First-principles data

## I-42d magnesium germanium phosphide (001) covered by F-43m aluminum arsenide (100), lattice match 2
r²SCAN+rVV10 with HSE06 band edges results
remark: not checked against measurements
band offset VBM(film) − VBM(substrate): 0.12 eV
band offset CBM(film) − CBM(substrate): 0.02 eV

## Fm-3m lutetium nitride (100) covered by Pm-3m strontium manganite (100)
r²SCAN+rVV10 with HSE06 band edges results
band offset VBM(film) − VBM(substrate): -0.97 eV
band offset CBM(film) − CBM(substrate): -0.09 eV